Calculated properties

crystal  case  method  remark  result
2H-aluminum nitride  Hf–Ca defect pair (Hf_{Al}–Ca_{Al}), charge +1, spin 1/2, about C1 symmetry, nucleus: N with 3 Al at 1.90 to 1.94 Å and 1 Ca at 2.19 Å, with the most spin  PBEsol on HSE06 geometries  -  isotropic hyperfine parameter A_iso of ¹⁴N 15.7 MHz; ¹⁴N dipolar HFCC A_dip (A∥ = A_iso + 2A_dip) 25.5 MHz; e²Qq/h (¹⁴N) 3.15 MHz; Voronoi spin population of the atom 0.538 electrons
wurtzite gallium(III) nitride  Mn–In defect pair (Mn_{Ga}–In_{Ga}), charge 0, spin 2, about Cs symmetry, nucleus: N with 3 Ga at 1.94 Å and 1 Mn at 2.03 Å, 2.03 Å from the atom with the most spin  PBEsol on HSE06 geometries  -  isotropic hyperfine parameter A_iso of ¹⁴N 3.25 MHz; ¹⁴N dipolar HFCC A_dip (A∥ = A_iso + 2A_dip) 0.72 MHz; e²Qq/h (¹⁴N) -1.03 MHz; Voronoi spin population of the atom 0.092 electrons
beta-silicon nitride  interstitial Rh (Rhᵢ), charge 0, spin 1/2, about C1 symmetry, nucleus: N with 3 Si at 1.75 to 1.76 Å and 1 Rh at 2.41 Å, 2.41 Å from the atom with the most spin  PBEsol on HSE06 geometries  -  isotropic hyperfine parameter A_iso of ¹⁴N 17.9 MHz; ¹⁴N dipolar HFCC A_dip (A∥ = A_iso + 2A_dip) 4.00 MHz; e²Qq/h (¹⁴N) -1.28 MHz; Voronoi spin population of the atom 0.077 electrons
cubic boron nitride  H–H defect pair (Hᵢ–Hᵢ), charge +1, spin 1/2, about C3v symmetry, nucleus: N with 4 B at 1.51 to 1.57 Å, 3.07 Å from the atom with the most spin, mean of 3 alike  DD-PBE0 on HSE06 geometries  this charge is never the stable one  isotropic hyperfine parameter A_iso of ¹⁴N 6.72 MHz; ¹⁴N dipolar HFCC A_dip (A∥ = A_iso + 2A_dip) 0.84 MHz; Voronoi spin population of the atom 0.013 electrons
anatase titania  N–Al defect pair (N_{O}–Al_{Ti}), charge +1, spin 1/2, about Cs symmetry, nucleus: N with 1 O at 1.33 Å, 1 Al at 1.88 Å and 1 Ti at 1.95 Å, part of the defect and with the most spin  HSE06  -  isotropic hyperfine parameter A_iso of ¹⁴N 26.0 MHz; ¹⁴N dipolar HFCC A_dip (A∥ = A_iso + 2A_dip) 34.1 MHz; e²Qq/h (¹⁴N) -4.91 MHz; η 0.81; Voronoi spin population of the atom 0.644 electrons; local s-channel spin population (PAW-sphere projection) 0.017 electrons
sinoite (disilicon dinitride oxide)  Co on the Si site (Co_{Si}), charge -2, spin 3/2, about C1 symmetry, nucleus: N with 2 Si at 1.65 Å and 1 Co at 1.96 Å, 1.96 Å from the atom with the most spin, the higher in isotropic coupling's size of 2 such  DD-PBE0 on HSE06 geometries  -  isotropic hyperfine parameter A_iso of ¹⁴N 4.88 MHz; ¹⁴N dipolar HFCC A_dip (A∥ = A_iso + 2A_dip) 0.80 MHz; e²Qq/h (¹⁴N) -1.26 MHz; Voronoi spin population of the atom 0.050 electrons